Ti₃O (P3̄1m, trigonal) was studied in anisotropic Eliashberg theory in PBEsol, where its superconducting critical temperature Tc (anisotropic Migdal–Eliashberg) equals 1.4 K.
SrPdN (P4₂/mmc, tetragonal) was studied in anisotropic Eliashberg theory in PBEsol, where its superconducting critical temperature Tc (anisotropic Migdal–Eliashberg) equals 0.0 K.
In₃SbTe₂ (IST) (Immm, orthorhombic) was studied in anisotropic Eliashberg theory in PBEsol, where its superconducting critical temperature Tc (anisotropic Migdal–Eliashberg) equals 0.2 K.
ScZrCo₄Si₄ (P4/mmm, tetragonal) was studied in anisotropic Eliashberg theory in PBEsol, where its superconducting critical temperature Tc (anisotropic Migdal–Eliashberg) equals 0.0 K.
Within anisotropic Eliashberg theory in PBEsol, NiRhH₂ (R3̄m, rhombohedral) is found to have a superconducting critical temperature Tc (anisotropic Migdal–Eliashberg) of 0.3 K.
Within anisotropic Eliashberg theory in PBEsol, Sc₂IrAu (Fm3̄m, cubic) is found to have a superconducting critical temperature Tc (anisotropic Migdal–Eliashberg) of 0.3 K.
CoAl₂ (Fm3̄m, cubic) was studied in anisotropic Eliashberg theory in PBEsol, where its superconducting critical temperature Tc (anisotropic Migdal–Eliashberg) equals 0.2 K.
CaLaIn₂ (I4/mmm, tetragonal) was studied in anisotropic Eliashberg theory in PBEsol, where its superconducting critical temperature Tc (anisotropic Migdal–Eliashberg) equals 0.0 K.
Within anisotropic Eliashberg theory in PBEsol, ZrRh₆Si₄ (P6̄m2, hexagonal) is found to have a superconducting critical temperature Tc (anisotropic Migdal–Eliashberg) of 0.0 K.
Within anisotropic Eliashberg theory in PBEsol, LaTh₃C₃N (Pm3̄m, cubic) is found to have a superconducting critical temperature Tc (anisotropic Migdal–Eliashberg) of 3.3 K.
Within anisotropic Eliashberg theory in PBEsol, SrAuBi (P63mc) is found to have a superconducting critical temperature Tc (anisotropic Migdal–Eliashberg) of 0.0 K.
CeCo₂B₂C (I4/mmm, tetragonal) was studied in anisotropic Eliashberg theory in PBEsol, where its superconducting critical temperature Tc (anisotropic Migdal–Eliashberg) equals 0.0 K.
Ac₃PdPt₂Sn₃ (P6̄2m, hexagonal) was studied in anisotropic Eliashberg theory in PBEsol, where its superconducting critical temperature Tc (anisotropic Migdal–Eliashberg) equals 0.0 K.
Within anisotropic Eliashberg theory in PBEsol, LiIn₂ (F4̄3m, cubic) is found to have a superconducting critical temperature Tc (anisotropic Migdal–Eliashberg) of 1.1 K.
MoAlSi (Fdd2, orthorhombic) was studied in anisotropic Eliashberg theory in PBEsol, where its superconducting critical temperature Tc (anisotropic Migdal–Eliashberg) equals 0.0 K.
LiCu2Si (Fm-3m) was studied in anisotropic Eliashberg theory in PBEsol, where its superconducting critical temperature Tc (anisotropic Migdal–Eliashberg) equals 0.0 K.